DFT (LDA) run on FeCo2CSn in P4/mmm, No. 123, [001], [110] shear strain component = +3.38% finished: DOS near EF (about ±0.2 eV) = 0.864 states/eV per atom, largest atomic spin magnetic moment = 0.000 μB
DFT-PBE run on Ti2V2Si3Ge in Pmm2, No. 25, under uniaxial strain of -3% in the [001] direction finished: DOS near EF (about ±0.2 eV) = 0.637 states/eV per atom
PW91 run on Sr2TiNbS6 in P4/mmm, No. 123 (remark: doubtful) finished: DOS near EF (about ±0.2 eV) = 0.235 states/eV per atom
DFT-PBE run on AgCuAl in C2/m, No. 12, (001) biaxial strain, ε = +3% finished: DOS near EF (about ±0.2 eV) = 0.241 states/eV per atom